Simulation summary

Q: What does ensemble Monte Carlo (on r2SCAN's valleys corrected by HSE06) give for Zn3BeS4 (I-42m) (bands: hse06, direction: fastest, kelvin: 300, field: 100, length: 50)?
A: The μ_e along the field (Monte Carlo) is 370 cm² V⁻¹ s⁻¹.

Q: What does ensemble Monte Carlo (on r2SCAN's valleys corrected by HSE06, with an input set by hand) give for Ba2ZnAs2 (Ibam) (bands: hse06, direction: fastest, kelvin: 300, field: 100, length: 50, screening: 0.0246) (remark: with an input chosen by hand)?
A: The μ_e along the field (Monte Carlo) is 100 cm² V⁻¹ s⁻¹.